DFT results

crystal  symmetry  method  remark  E_f [eV/atom]
trigonal Ba2MgCl6  P-3m1  BLYP+D3(BJ)  doubtful: it includes the strain energy of another functional's geometry  -2.7